r²SCAN run on V3AsSe3 (#176) finished: formation energy = -0.87 eV per atom
GGA-PBE run on K2Mg2BiSb (P4mm) finished: formation energy = -0.55 eV per atom
PBE0 run on NaLa(CO3)2 (#26) finished: formation energy = -2.23 eV per atom
r²SCAN run on L21 MnCo2As finished: formation energy = -0.19 eV per atom